Calculated properties

- titanium monosilicide (space group Pnma), Sb_{i} diffusion, a > c > b: DFT-r2SCAN Bader charge of Sb (at the transition state) -0.98 e, magnetic moment of Sb (at the transition state) 0 μB, relaxation volume (at the transition state) 34.6 Å³, shortest Sb-Ti distance (at the transition state) 2.41 Å, shortest Sb-Si distance (at the transition state) 2.51 Å
- single Cl-for-O substitution in an amorphous oxide with cation composition In:Ga:Zn = 3:2:1, site-averaged: DFT-HSE06 (remark: a learned potential made the glass; not checked against measurements; some of the neutral vacancies are shallow in r2SCAN, and may ionise in a larger cell) Fermi level, counted upwards from the conduction band minimum, at which the ion takes two electrons and parts into a neutral O vacancy and a distant ion (charge +1) 0.69 eV
- H-terminated 4H-SiC(0001) (one H per surface Si atom), etch step (*C)2Si(OH)2 + H2O(g) + H2O(g) → (*C)Si(OH)3 + *CH + H2O(g) (H2O breaking the Si-C back bond, with a second H2O as the proton's relay; once the site has reacted with 1 H2O), simulation box with 0.98 nm² in-plane area: transition-state theory on r2SCAN+rVV10 (remark: this method missed its lab check on barriers; a higher saddle may lie on the way; on the hexagonally stacked one of this polytype's two terraces) log10 of the rate constant of crossing the barrier in s⁻¹ (from the adsorbed state, 25 °C) -34.8, log10 of the rate constant of crossing the barrier in s⁻¹ (from the adsorbed state, 250 °C) -15.4, log10 of the rate constant of crossing the barrier in s⁻¹ (from the adsorbed state, 600 °C) -5.2
- reaction RuCl2(CO)3* → RuCl2(CO)2* + CO* on Al-terminated RuAl(100) precovered with 3.7 C2H5 per nm², slab area 1.07 × 10⁻¹⁴ cm² per cell: rev-vdW-DF2 (remark: this method missed its lab check on clean surfaces' barriers) energy of the transition state relative to the gas-phase reactant -2.61 eV
- bare Nb(110), reaction N2H4 → NH2* + NH2* (dissociative adsorption), 1.23 nm² cell: r2SCAN+rVV10 N-N distance at the transition state (a bond that the reaction breaks) 1.69 Å, lower bound on the transition state's imaginary frequency 598 cm-1
- a single In adatom at a close-packed step of Al(100): transition-state theory on r2SCAN+rVV10 (remark: this method missed its lab check on barriers) rate per path of hopping along the step's foot (25 °C) 3.5e+09 s⁻¹, rate per path of hopping along the step's foot (100 °C) 1.2e+10 s⁻¹, rate per path of hopping along the step's foot (250 °C) 4.9e+10 s⁻¹
- Ge dangling bond (backed by three Si) with added OH near the interface of SiO2 on relaxed Si0.75Ge0.25(001), 0.6 Å from interface 2 on the Si0.75Ge0.25 side: TASK (remark: one site in one model; one charge is only metastable; a lower structure may be missing; the passivant doesn't stay bonded at the defect; the defect moves or rebonds away from this site; its rebonding leaves an atom further out short of a bond; its depth differs with its charge; the same calculation in HSE06 missed its lab check) transition level above valence band of Si0.75Ge0.25 (0/-1) 1.76 eV, transition level above valence band of Si0.75Ge0.25 (0/-2) 1.24 eV
- cleavage of the Ge-N bond by aqueous F⁻ in the GeF3-NHGe(OH)3 cluster model of an oxidized Ge nitride surface, 3 additional explicit H₂O, etchant at 1 mol L⁻¹, associative reaction path: ωB97M-V/C-PCM//B3LYP-D4 (remark: this method missed its lab check) Gibbs energy of the fourth transition state relative to the separated reactants (Ge-N breaks, 25 °C) -63.5 kJ/mol, Gibbs energy of the product complex relative to the separated reactants (25 °C) -83.2 kJ/mol
- h-BN (space group P63/mmc), Al on B's site next to a vacancy of N, at the measured lattice, charge 0, spin 1/2, about C2 symmetry, nucleus: N with 3 B at 1.43 to 1.47 Å, 1.43 Å from the atom with the most spin, mean of 2 alike: r2SCAN on HSE06 geometries quadrupole coupling eQVzz/h of ¹⁴N -0.31 MHz, net spin on the atom (in its Voronoi cell) 0.030 electrons
- HI adsorbed on the I-precovered Al-terminated θ-CuAl2(001) surface (6.8 I atoms/nm²), slab area 1.46 × 10⁻¹⁴ cm² per cell: rev-vdW-DF2 net Bader charge on the adsorbate -0.03 e, work function change on adsorption 0.12 eV, highest harmonic wavenumber of the adsorbate 2072 cm-1
- ruthenium(IV) oxide (space group P42/mnm), V_O–F complex, F coordination: 3 Ru + 1 O: DFT-r2SCAN (remark: not checked against measurements; run without spin, though r2SCAN would give the crystal moments) binding energy of interstitial F to the vacancy (positive if they attract, without zero-point energy) 6.49 eV, binding energy of interstitial F to the vacancy (positive if they attract, with zero-point energy) 6.49 eV
- decomposition of adsorbed Ir(CH2CH)(C2H4) to adsorbed Ir(C2H4) and adsorbed CH2CH on the Ir(100) surface: rev-vdW-DF2 (remark: this method missed its lab check) activation barrier from the adsorbed reactant 0.28 eV
- Al(C2H5)(acac)* → Al(C2H5)* + acac* on the Al-terminated Ni2Al3(10-11) surface, acac: acetylacetonate: harmonic transition-state theory on rev-vdW-DF2 (remark: this method missed its lab check on barriers) log10 of the forward rate constant in s⁻¹ (200 °C) -0.2, log10 of the forward rate constant in s⁻¹ (300 °C) 2.2, log10 of the forward rate constant in s⁻¹ (400 °C) 3.8, log10 of the backward rate constant in s⁻¹ (300 °C, per site at unit coverages) 3.7
- zinc-blende cadmium telluride (space group F-43m), pair made of a chlorine-for-tellurium substitution and a phosphorus-for-tellurium substitution, charge state 0: DFT-r2SCAN Bader charge of Cd (one atom 2.0 Å from the defect's centre) 0.59 e, Bader charge of Cd (mean over 2 atoms 3.5 Å from the defect's centre) 0.61 e, Bader charge of Cd (mean over 2 atoms 3.6 Å from the defect's centre) 0.69 e, Bader charge of Te (mean over 2 atoms 3.8 Å from the defect's centre) -0.59 e, Bader charge of Cd (one atom 4.8 Å from the defect's centre) 0.60 e, Bader charge of Cd (one atom 4.9 Å from the defect's centre) 0.69 e
- (Zn, Ti) co-doped layered hexagonal AlN with 8.33% Zn and 8.33% Ti on the cation sites, layers held flat, wz (0001) in-plane lattice, ε∥ = +3%, 1 SQS, Al40Zn4Ti4N48: r2SCAN+rVV10 effective coordination number of Al 4.1, mean bond length of Al 1.901 Å, effective coordination number of Zn 4.1, mean bond length of Zn 2.006 Å, effective coordination number of Ti 4.4, mean bond length of Ti 1.944 Å
- a-In-Ga-O (cation ratio In:Ga = 1:5), O atom (bonded to 3 Ga; 3.91 Å from the defect) at interstitial H (charge -1; as H on metal; nearest metals Ga at 1.5 Å, In at 2.5 Å, Ga at 2.8 Å, Ga at 2.9 Å and Ga at 3.2 Å): HSE06 on r2SCAN geometries (remark: such values missed their lab check; a learned potential made the glass; usually not the lowest form at this charge) quadrupole coupling C_Q of ¹⁷O 6.71 MHz